Simulation summary

| formula | case | functional | remark | cleavage energy within the Rh, with the interfacial Rh layer remaining attached [J m⁻²] |
|---|---|---|---|---|
| coincidence interface of Rh(111) with β-Si3N4(0001) | 25:3 surface unit cells, twist angle 30°, in-plane strain in Si3N4 of 2% and 2% | DFT (PBEsol) | not checked against measurements; an idealized interface | 4.29 |
| the coincidence interface of Rh(111) with Ti(0001) | matched at 16:13 surface cells, rotated by 13.9°, Ti strained by 1.6% and 1.6% | RPBE | not checked against measurements; an idealized interface | 2.50 |
| coincidence interface of Rh(111) with Al-terminated α-Al2O3(0001) | 3:1 surface unit cells, twist angle 30°, in-plane strain in Al2O3 of -2.2% and -2.2% | RPBE | not checked against measurements; an idealized interface | 3.85 |